Computed values

- cubic calcium fluoride, interstitial Hf (Hf<sub>i</sub>) diffusion, path: the lowest for long-range travel, charge +2: r2SCAN (remark: a rival form or path lies close; the supercell may bias an open shell's anisotropy; not checked against measurements) strain derivative of the migration barrier for biaxial strain in the (001) plane (tensile positive), minimum over orientations -147 meV/%, highest slope of migration energy vs. tensile biaxial strain in the (001) plane among hop orientations -41 meV/%, (∂E<sub>m</sub>/∂ε)_min over orientations, uniaxial stress along [110], tension positive -93 meV/%, largest (most positive) strain coefficient of the migration energy among orientations, under uniaxial tension along [110] 71 meV/%
- alpha-Al2O3 (R-3c), As on O's site, net spin 0 μB at charge +3 and 1 μB at charge +2, in a metastable form at charge +2: HISS (remark: it has rearranged away from the named sites; one charge is never the lowest (negative U); from an extrapolated curve; such barriers missed their lab check, and real ones can be far lower) classical thermal barrier for electron capture from the 1D configuration-coordinate model, starting charge state +3 0.91 eV
- luzonite-type Ga<sub>0.75</sub>Al<sub>0.25</sub>As, Fe interstitial (Fe<sub>i</sub>), alloy with an ordered atomic arrangement: r2SCAN with HSE06 band edges (remark: a lower state may be missing; a further charge may be stable) minimum stable charge q<sub>min</sub> 0.00 e
- rutile germania (P4<sub>2</sub>/mnm, No. 136), As–vacancy defect pair (AsGe–VGe), charge -2, spin 1/2, about C1 symmetry, nucleus: O with 2 Ge at 1.91 to 1.92 Å, with the most spin: HSE06 oxygen-17 hyperfine interaction tensor eigenvalue closest to zero 80.3 MHz, ¹⁷O A-tensor eigenvalue of intermediate magnitude 84.5 MHz, principal component of A(¹⁷O) with the largest absolute value -318 MHz, A<sub>iso</sub>^core(¹⁷O) 114 MHz
- the reaction CH3CNCH3* → CH3CNCH2* + H* on Co/Si-terminated CoSi2(110): harmonic transition-state theory on optB88-vdW//rev-vdW-DF2 (remark: the same calculation in rev-vdW-DF2 missed its lab check on barriers) log10 of the forward rate constant in s⁻¹ at 200 °C 0.7, log10 of the forward rate constant in s⁻¹ at 300 °C 2.8, log10 of the forward rate constant in s⁻¹ at 400 °C 4.2, log₁₀(k_−1/s⁻¹), reverse step, per site with θ = 1 for each reacting adsorbate, T = 300 °C 6.6
- chlorine-terminated m-HfO<sub>2</sub>(-111) with a Cl surface density of 9.2 nm⁻², ligand transfer Cl* + Hdmae → dmae* + HCl (dmae = 2-dimethylaminoethoxide), which hands dmae to a top Hf atom (originally bonded to 4 O and 3 Cl), lateral cell area of 1.31 nm²: HSE06-D3(BJ)//r2SCAN+rVV10 (remark: r2SCAN+rVV10 missed its lab check on barriers; a lower path may exist; includes the strain of a crowded layer) activation barrier relative to the adsorbed state 1.40 eV, relative energy of the transition state, with the separated reactants as zero 0.65 eV, max_(i<j) (E<sub>j</sub> − E<sub>i</sub>) along the reaction path, including desorption 1.40 eV
- ZrO<sub>2</sub> (Pca2₁), (101) film, -1% biaxial strain, homogeneous switching via Pbcm with O crossing the cation planes: r2SCAN+rVV10 average anion displacement during polarization switching, measured against the cations 0.675 Å, path-averaged dynamical charge of the anion -2.02 e
- second transition state in the aqueous cleavage of the Si-Si bond of SiF3-Si(GeH3)3 (a cluster model of SiGe) by OH⁻, 3 further explicit waters, etchant at 1 mol/L, associative path; at this point: Si-O forms: ωB97M-V/SMD//B3LYP-D4 Wiberg bond index of the Si–Si bond to the leaving group 0.79, intrinsic atomic orbital partial charge on the central silicon atom 1.68 e, IAO-derived partial atomic charge on the Si being displaced -0.10 e, Wiberg bond index (WBI) for the incipient Si–O bond 0.20
- alpha-quartz SiO2 (P3221), Ge on Si's site next to Mg on Si's site, charge -1, spin 1/2, about C1 symmetry, nucleus: O with 1 Ge at 1.74 Å and 1 Mg at 1.97 Å, with the most spin: HSE06 (remark: HSE06, which gave the structure, may spread the hole too far) site-projected net spin of p character (PAW sphere) 0.458 electrons
- β-silicon nitride, Ge–Mg defect pair (GeSi–MgSi), -1 charge state, S = 1/2, symmetry close to Cs: PBEsol on HSE06 geometries N↑ − N↓ summed over all Ge atoms 0.00 electrons, N↑ − N↓ summed over all Mg atoms 0.00 electrons, N↑ − N↓ summed over all N atoms 0.99 electrons, N↑ − N↓ summed over all Si atoms 0.01 electrons
- reaction TiCpCl3* + H* → TiCpCl2* + HCl* on Al-terminated γ-TiAl(110) precovered with 6.6 H per nm², simulation cell of 1.37 nm² in the surface plane: harmonic transition-state theory on r2SCAN+rVV10//rev-vdW-DF2 (remark: the same calculation in rev-vdW-DF2 missed its lab check on clean surfaces' barriers; the energy of spin polarization is rev-vdW-DF2's; the layer rearranges into a lower form than its reference; the layer has a lower arrangement that the search missed; the path's real top is probably higher; only an estimate, as no saddle converged; the slab's lower magnetic state isn't used; may be too fast, as any rise to the separated fragments isn't counted) log10 of the forward rate coefficient in s⁻¹ per surface site at 200 °C, for unit coverages of the reactants -1.5, log10 of the forward rate coefficient in s⁻¹ per surface site at 300 °C, for unit coverages of the reactants 1.4, log10 of the forward rate coefficient in s⁻¹ per surface site at 400 °C, for unit coverages of the reactants 3.4
- (001)-oriented tetragonal BaTiO<sub>3</sub> film (P4mm) sandwiched between shorted oxygen-terminated IrO<sub>2</sub>(110) electrodes, 11 cation planes thick, ending in BaO, rutile IrO2 strained to fit the film, single domain, polarity named as it started, planes counted from the interface that the polarization points away from: r2SCAN+rVV10 (remark: not checked against measurements; the film didn't stay uniform, so its phase and any polarization are only the starting ones; an interface reacted) local density of states at the Fermi energy in cation plane 1 0.028 per eV per cation, local density of states at the Fermi energy in cation plane 2 0.0027 per eV per cation, local density of states at the Fermi energy in cation plane 3 0.00016 per eV per cation, local density of states at the Fermi energy in cation plane 4 8.5e-05 per eV per cation, local density of states at the Fermi energy in cation plane 5 2.8e-06 per eV per cation, local density of states at the Fermi energy in cation plane 6 1.6e-05 per eV per cation
- H-covered diamond(001)-2×1, neutral Ge atom on C's site, 1.01 nm² slab cell: r2SCAN+rVV10 (remark: this method missed its lab check) sixth-layer segregation energy, referenced to the ninth layer, negative if favourable -0.04 eV
- amorphous InGaZnO_x (In/Ga/Zn molar ratio 2/3/1), Ga atom (bonded to 4 O; 3.98 Å from the defect) at an O vacancy (charge 0; the missing O was bonded to 1 In and 2 Ga; nearest metals Ga at 1.5 Å, In at 1.9 Å, Ga at 2.4 Å, Ga at 3.3 Å and Ga at 3.7 Å): r2SCAN (remark: not checked against measurements; a learned potential made the glass; with the core hole its sign may differ) initial-state contribution to the Ga 1s binding energy shift from the average over Ga atoms in the defect-free film -0.36 eV, initial-state Ga 1s core-level binding energy shift relative to the same atom in the defect-free structure -0.04 eV
- (2×1)-O phase on Mo(110), with half a monolayer of O in threefold hollow sites, one impact of a neutral 25 eV Xe atom, along the surface normal, aiming point 0.1 Å from the uppermost Mo atom, trajectory missing O 1.1 Å above the top by 1.77 Å and O 1.1 Å above the top by 1.78 Å, 0 K slab, depth d > 0 below the host's highest atom, d < 0 above it: r2SCAN molecular dynamics (remark: one trajectory, not a mean) kinetic energy carried by the projectile 1.3 fs into the trajectory 25.03 eV, kinetic energy carried by the projectile 11.6 fs into the trajectory 24.99 eV, kinetic energy carried by the projectile 22.3 fs into the trajectory 24.51 eV, kinetic energy carried by the projectile 33.3 fs into the trajectory 22.49 eV, kinetic energy carried by the projectile 45.2 fs into the trajectory 14.98 eV, kinetic energy carried by the projectile 51 fs into the trajectory 8.07 eV
- substrate-free Hf<sub>0.5</sub>Zr<sub>0.5</sub>O<sub>2</sub> film with a thickness of 12 cation layers, cut parallel to the (011) plane of the polar Pca21 crystal, spontaneous polarization along c, Hf/Zr/Hf/Zr plane sequence, bare slab: r2SCAN+rVV10 (remark: not checked against measurements) E<sub>rel</sub> of the parent crystal (reference: bulk monoclinic P21/c) 38.7 meV per cation
- O interstitial near the interface of SiO<sub>2</sub> and Si<sub>0.75</sub>Ge<sub>0.25</sub>(001) strained to Si, 1.7 Å from interface 1 inside Si<sub>0.75</sub>Ge<sub>0.25</sub>, charge-dependent bonding: 3 Si at +2, 2 Si at 0: HSE06 (remark: one site in one model; a metastable level; its rebonding leaves an atom further out short of a bond; this method missed its lab check) defect transition level (+2/+1) above E<sub>V</sub> of Si<sub>0.75</sub>Ge<sub>0.25</sub> 0.16 eV, thermodynamic transition level (+2/+1), energy below the conduction band edge of Si<sub>0.75</sub>Ge<sub>0.25</sub> 0.75 eV, (+2/+1) charge transition level above the VBM of amorphous SiO<sub>2</sub> 3.90 eV, depth of the (+2/+1) defect level below the conduction band edge of amorphous SiO<sub>2</sub> 3.57 eV
- WCl<sub>5</sub> on the clean Ti-terminated TiN(111) surface, undissociated, 1.08 molecules/nm²: r2SCAN+rVV10 (remark: the program warned about an electronic state; may include a change of the slab's magnetic state; the slab's magnetism is unchecked; the slab's magnetism is probably much exaggerated; at best metastable, as a reacted form is lower in r2SCAN+rVV10) shortest bond length between an W atom of the adsorbate and an Ti atom of the surface 2.53 Å, shortest bond length between an Cl atom of the adsorbate and an Ti atom of the surface 2.45 Å, largest change in W-Cl bond length on adsorption 0.265 Å
- SiF<sub>3</sub>N(CH<sub>3</sub>)<sub>2</sub> adsorbed on the (010) surface of NiSi with mixed Ni/Si termination (lattice parameters b < a < c): RPBE//rev-vdW-DF2 (remark: the same calculation in rev-vdW-DF2 missed its lab check) adsorbate binding energy (negative = attractive) 0.64 eV, formation energy w.r.t. CH<sub>4</sub>(g), NH<sub>3</sub>(g), SiH<sub>4</sub>(g), HF(g) and H<sub>2</sub>(g) -1.01 eV
- an O vacancy holding one H in amorphous In-Ga oxide (In:Ga = 1:2): HSE06 (remark: a learned potential made the glass; not checked against measurements; leaves out levels buried in the valence band; some of its traps are shallow in r2SCAN, and may ionise in a larger cell) σ<sub>sites</sub> of the occupied KS defect level, charge -1 0.34 eV
- Ar at the symmetric [1-210] tilt grain boundary with (10-11) boundary plane in hcp Ru, area per solute atom of 0.66 nm²: r2SCAN (remark: not checked against measurements) free-surface segregation energy, ΔE<sub>seg</sub>^FS, relative to substitutional solute in bulk Ru, for the lowest-energy site on either fracture surface (negative = segregation favored) -9.07 eV
- amorphous In2O3, O atom (bonded to 4 In; 2.93 Å from the defect) at an O vacancy with one H 3.8 Å away (charge -1; as H on metal; the missing O was bonded to 3 In; the metals nearest to the vacant site are In at 1.8 Å, In at 1.9 Å, In at 2.2 Å, In at 3.5 Å and In at 3.5 Å): r2SCAN (remark: such values missed their lab check; a learned potential made the glass; it may ionize in a larger cell; metals trap two of the electrons, and in HSE06 such forms are almost never as stable as charge +1) C_Q(¹⁷O) -1.04 MHz, η (EFG) 0.60
- gas-phase abstraction reaction of CoCl<sub>2</sub> with SiCl<sub>3</sub> to give CoCl and SiCl<sub>4</sub>: PBE0-D3(BJ)//ωB97X-D3(BJ) (remark: the same calculation in ωB97M-V missed its lab check on activation energies; the saddle lies below the separated products) ΔH‡ (298 K, triplet path, vs. separated reactants) -111.5 kJ mol⁻¹
- Ge(111) with one Br bonded to every outermost Ge atom, etch step (*Ge)3GeBr + H2O(g) → (*Ge)2GeBr(OH) + *GeH (H2O breaking the Ge-Ge back bond), lateral cell area of 1.25 nm²: r2SCAN+rVV10 (remark: this method missed its lab check on barriers) activation barrier relative to the adsorbed state 2.63 eV, relative energy of the transition state, with the separated reactants as zero 2.46 eV, backward reaction barrier 1.15 eV, overall activation energy, taken as the largest climb from any state to a later one 2.63 eV
- (2×1) reconstruction of clean Si(001), band of the bend of CH bonded to three Si (mixed with the scissor of AsH2 bonded to Si; 3 modes per cell) at the reacting site after the step AsH3(g) → AsH2* + H* (at the two atoms of one dimer (bare Si and bare C)), lateral cell size 2.4 nm²: r2SCAN+rVV10 (remark: not checked against measurements; the product may have lower forms) surface-normal component of the infrared intensity per cell 2.7 km/mol
- α-gallium nitride, Mn–N defect pair (Mn<sub>Ga</sub>–N<sub>i</sub>), charge -1, spin 2, about Cs symmetry, nucleus: Ga with 5 N at 1.93 to 2.03 Å, 3.16 Å from the atom with the most spin: HSE06 ⁶⁹Ga quadrupole coupling constant 27.2 MHz, quadrupole asymmetry parameter 0.25, spin-up minus spin-down electron count in the atom's Voronoi cell 0.010 electrons, PAW-sphere s spin population of the atom 0.005 electrons, site-projected net spin of p character (PAW sphere) 0.008 electrons, d-projected spin magnetization within the atom's PAW sphere -0.001 electrons
- one fluorine atom introduced into the amorphous W<sub>64</sub>B<sub>20</sub>N<sub>16</sub> structure, averaged over structural models, half occupation of the deepest site at equilibrium with ideal-gas F<sub>2</sub>: r2SCAN (remark: not checked against measurements; a most stable site has a host atom moved to another place, and a lower one may have been missed; a site's energy may be too low, if the glass itself settled; a cell of the glass isn't fully settled; a learned potential made the glass) common logarithm of the gas pressure p (bar) at 25 °C -78.6, common logarithm of the gas pressure p (bar) at 100 °C -61.1, common logarithm of the gas pressure p (bar) at 400 °C -30.3
- H interstitial near the Al<sub>2</sub>O<sub>3</sub>–Si(001) interface, 0.5 Å into the amorphous Al2O3 from interface 1, the upper (001) face of Si against Al2O3, bonded to 1 O at charge +1, bonded to 1 Al at charge -1, Fermi level at the VBM of Si, against H2 molecules: HSE06 (remark: one site in one model; its depth differs with its charge; not checked against measurements) defect formation energy in charge state +1 -0.40 eV
- (001) face of fluorinated anatase TiO<sub>2</sub> with terminal F at 4.7 nm⁻² and a HF coverage of 6.2 nm⁻², lateral cell area of 1.28 nm²: r2SCAN+rVV10 (remark: a rebuilt layer, which a real surface needn't reach; from a provisional projection) mean ICOHP of the intact O–Ti back bonds before modification, for surface O bonded to 1 H of the added atoms -4.05 eV, back-bond strength as mean ICOHP after modification, intact O–Ti bonds of surface O bonded to 1 added H -2.48 eV
- 1L MoS<sub>2</sub> with 1.4 Cl_S substitutions per nm², recoil ejection of Cl from the surface, T = 0 K, cell area A = 1.40 nm², outward recoil ⊥ surface, outermost Cl bound to 3 substrate Mo atoms: r2SCAN (remark: not checked against measurements) energy cost of removing a neutral chlorine atom with all atomic positions fixed 2.96 eV
- diffusion of the interstitial C along the coincidence interface of Al3Sc(111) with N-terminated wurtzite AlN(000-1), 4:13 lattice match, 13.9° rotation, strains of 3.2% and 3.2% in AlN: RPBE (remark: the same calculation in r2SCAN missed its lab check; an idealized interface) migration energy barrier in the [10-1] direction 1.37 eV, migration energy barrier in the [-12-1] direction 1.37 eV, lowest activation energy for migration along the boundary minus that in the bulk -0.38 eV, migration barrier in the easiest direction minus the bulk's, plus the segregation energy -1.47 eV
- GeSe<sub>2</sub> (amorphous), reaction Ge-Se + H2S → Ge-SH + H-Se of one molecule with one Ge-Se bond, transition state for attack on a representative 2.39 Å Ge–Se bond, attacked Ge coordinated by 4 Se, leaving Se by 2 Ge at 80° to that bond: r2SCAN+rVV10 (remark: a learned potential made the glass) net charge on the attacked Ge by Bader partitioning 1.04 e, leaving Se Bader charge -0.63 e, Bader charge q of the S from the incoming molecule -0.13 e, Bader charge of the transferred hydrogen 0.14 e